Computed values

PBEsol gives tetragonal ZrTaRu2 (space group P4/mmm, tetragonal) an energy of formation of -0.5 eV per atom.
MS2 predicts that CdHfO3 (space group R3c) (remark: doubtful: it includes the strain energy of another functional's geometry) has an energy of formation of -2.5 eV per atom.
BEEF-vdW gives trigonal Cd2ZnS2Te (space group P3m1, trigonal) an energy of formation of -0.6 eV per atom.
PBEsol predicts that tetragonal Na2CdSiSe4 (space group I-4, tetragonal) has an energy of formation of -0.7 eV per atom.